Simulation summary

Crystal  Symmetry  Theory  Ratio of absorption cross-section to particle volume for a small sphere suspended in water at wavelengths of 400 to 700 nm [μm²/μm³]  Ratio of absorption cross-section to particle volume for a small sphere suspended in water at wavelengths of 700 to 1350 nm [μm²/μm³]
YThPd2  Amm2  r2SCAN meta-GGA  19  7.3
Rh5IrGa6  Immm  r2SCAN meta-GGA  15  7.5